{"formula": "m-hafnium oxide", "case": "silicon–tantalum complex (Si_Hf–Ta_Hf), ground-state structure at each charge state q", "xc": "DD-r2SCAN", "remark": "not checked against measurements", "relaxation volume (charge state +1, electron reservoir at the VBM) [Å³]": -5.0, "ΔV_rel (q = +1, E_F = E_C) [Å³]": -3.8, "dΔE_f/dε for (001) in-plane biaxial strain (positive in tension), q = +1, ε_F = 0 at the VBM [meV/%]": 170, "rate of change of formation energy with axial tensile strain, stress applied along [100] only, charge +1, electron chemical potential at the valence band maximum [meV/%]": 30}